{"compound": "Si2GeSn", "space_group": "P3m1", "system": "+0.8% biaxial strain in the (11-20) plane", "method": "rSCAN", "density of states within about 0.2 eV of the Fermi level [states/eV per atom]": 0.178}
{"compound": "bismuth ferrite (BiFeO3)", "space_group": "R3c, No. 161", "system": "+1% biaxial strain in the (0001) plane", "method": "revTPSS", "remark": "not the ground state", "density of states within about 0.2 eV of the Fermi level [states/eV per atom]": 0.552, "spin polarisation near the Fermi level [%]": -51.21, "largest spin moment on one atom [μB]": 2.981, "measured": "unstrained BiFeO3 (R3c): ordered moment 3.75 μB (for Fe)"}
{"compound": "Zr2VN", "space_group": "P63/mmc, No. 194", "system": "on the lattice of Zr2AlN", "method": "RPBE", "density of states within about 0.2 eV of the Fermi level [states/eV per atom]": 0.848, "spin polarisation near the Fermi level [%]": 24.34, "largest spin moment on one atom [μB]": 1.669}
{"compound": "NaCl-type hafnium carbide", "system": "+1.5% uniaxial strain along [001]", "method": "r²SCAN", "density of states within about 0.2 eV of the Fermi level [states/eV per atom]": 0.119, "energy relative to the unstrained cell [meV/atom]": 3.925, "uniaxial stress, positive in tension [GPa]": 6.747}
{"compound": "TaTiSi2", "space_group": "R-3m, No. 166", "system": "on the lattice of WTiSi2", "method": "GGA-PBE", "density of states within about 0.2 eV of the Fermi level [states/eV per atom]": 0.580, "mean Fermi velocity [10⁵ m/s]": 4.220}
{"compound": "zinc silicon nitride (ZnSiN2)", "space_group": "P-6m2, No. 187", "method": "r2SCAN+D3(BJ)", "remark": "doubtful", "density of states within about 0.2 eV of the Fermi level [states/eV per atom]": 0.057}
{"compound": "Si5CGe4", "space_group": "R3m, No. 160", "method": "rVV10", "density of states within about 0.2 eV of the Fermi level [states/eV per atom]": 0.062}
{"compound": "WMo", "space_group": "R-3m, No. 166", "method": "DFT-LDA", "density of states within about 0.2 eV of the Fermi level [states/eV per atom]": 0.761, "mean Fermi velocity [10⁵ m/s]": 7.017, "energy relative to the CsCl type structure [meV/atom]": 409.2}
{"compound": "Ni3GaC", "space_group": "Pm-3m", "method": "r²SCAN", "density of states within about 0.2 eV of the Fermi level [states/eV per atom]": 0.413}
{"compound": "W3Mo", "space_group": "R-3m, No. 166", "method": "SCAN", "density of states within about 0.2 eV of the Fermi level [states/eV per atom]": 0.449, "mean Fermi velocity [10⁵ m/s]": 8.264}
{"compound": "W3SnC", "space_group": "Pm-3m, No. 221", "method": "RPBE", "density of states within about 0.2 eV of the Fermi level [states/eV per atom]": 0.535}
{"compound": "GeTiCSn", "space_group": "Pmm2, No. 25", "system": "on the lattice of GeSiCSn", "method": "GGA-PBE", "density of states within about 0.2 eV of the Fermi level [states/eV per atom]": 0.528, "mean Fermi velocity [10⁵ m/s]": 4.692}